First-principles data

- pristine tungsten (110) substrate, surface W atom (bonded to 10 W, and to Cl of the adsorbate; level with the adsorbate-free surface's top heavy atom; one of 2 alike) beside reacted SiHCl3 (split into Cl2HSi (on W) and Cl (on W)), coverage 0.88 per nm²: r2SCAN+rVV10 (remark: other products may be lower) smallest bond length d(W–W) 2.67 Å, d_max(W–W) 3.18 Å, d(W–Cl_ads) 2.48 Å